Calculated properties

- orthorhombic Rb2PdTeO5 (No. 63): HSE06 calculated lowest direct bandgap 3.47 eV
- trigonal LaTiTaO6 (10-12) (No. 162): r²SCAN VBM depth below vacuum 6.81 eV
- monoclinic La2NiHfO6 (No. 14), neutral missing O atom (v_O): r²SCAN+U vacancy-induced change in total magnetic moment 0.00 μ_B
- Fe2Al5 (P63/mmc): r²SCAN formation energy per atom -0.22 eV atom⁻¹; vs expt.: Fe2Al5 (Cmcm): formation enthalpy = -178 kJ/mol (298 K, reaction of elemental powders, possibly incomplete, DSC reaction synthesis)
- rhombohedral Pb3HgRu4O14 (No. 166): PBEsol G 82 GPa, Young's modulus 212 GPa
- orthorhombic Ni3Ga2GeSi3 (No. 64): r²SCAN magnetic moment per atom 0.00 μB per atom
- triclinic KRe8Te8Se8Cl31 (No. 1): HSE06+D3 calculated lowest direct bandgap 1.85 eV, calculated band gap with SOC 1.75 eV, volumetric mass density 4.76 g cm⁻³, formation energy with respect to competing phases 25 meV/atom
- tetragonal Nb5C4H (No. 87): r²SCAN magnetic moment per atom 0.00 μB per atom
- La2Th3O (C2/m), (010) surface: r²SCAN work function φ 2.83 eV
- K4YSb3Te8 (P4332): HSE06 calculated Eg 1.77 eV
- rhombohedral LiCa3YMg3S8 (No. 166): PBEsol magnetic moment per atom 0.00 μB per atom
- cubic Hf4Ge3 (No. 220): r²SCAN volume per atom 19.0 A^3/atom
- orthorhombic Pb3ZrTi2O9 (No. 25): r²SCAN formation energy per atom -2.60 eV atom⁻¹
- monoclinic Li7BiS2 (11-2) (No. 12): r²SCAN+rVV10 surface energy 0.44 J/m2
- tetragonal NaYNiGa3 (No. 119): r²SCAN magnetic moment per atom 0.00 μB per atom
- tetragonal TlAg16Ga7B8O32 (110) (No. 82): r²SCAN surface energy 0.85 J/m2
- L21 ScAu2Al: revTPSS magnetic moment per atom 0.00 μB per atom
- trigonal KNaCdTe2 (No. 156): r²SCAN+rVV10 calculated Eg 1.04 eV
- tetragonal TiNi2Pt10Zn3 (No. 123): r²SCAN bulk modulus B0 230 GPa
- orthorhombic platinum(II) sulfate (No. 49): r²SCAN G 19 GPa, Young's modulus 50 GPa
- cubic FeOs (No. 221): r²SCAN max. atomic moment 2.84 μ_B, magnetisation μ0M 0.00 T, absolute value of the spin polarization at EF 0.00 %, magnetic energy difference ΔE = E_other − EFM (lowest-energy other order) -125 meV per magnetic atom
- orthorhombic TiTa3PbB4 (001) (No. 71): r²SCAN work function φ 4.31 eV
- HfMnSi (Pnma): SCAN max. atomic moment 2.97 μ_B, magnetisation μ0M 0.00 T, absolute value of the spin polarization at EF 0.00 %, magnetic energy difference ΔE = E_other − EFM (lowest-energy other order) -94 meV per magnetic atom
- monoclinic PbCu7W8O32 (No. 5): r²SCAN+U G 37 GPa, Young's modulus 101 GPa